Calculations on chlorine hopping between interstitial positions in niobium nitride (space group P-6m2) (at rest Cl takes a site of N and pushes that atom out, at the highest saddle for diffusion along [001], Cl next to 3 N and 6 Nb) with r2SCAN yield a minimum Cl-N distance of 2.12 Å, a minimum Cl-Nb distance of 2.32 Å, a distance from Cl to the nearest ideal N lattice site of 1.68 Å and a chlorine hopping distance of 0.93 Å.